We ran r2SCAN+D3(BJ) on C12H8N2Te4 (space group P-1) and found that its volume per atom is 12.9 Å³ per atom.